Sc3GaAl2N6 (P-3m1) was studied in SCAN0, where its calculated band gap equals 3.1 eV.